Computed values

Within DFT-r2SCAN, Co₃GaGe₂ (space group P6/mmm) is found to have a volume of 13.7 A^3/atom. GaSiO₃ (space group P3̄1m) was studied in DFT-r2SCAN, where its ρ_calc equals 4.24 g/cm3, its energy relative to competing phases equals 59 meV/atom and its energy of cohesion equals 5.67 eV atom⁻¹.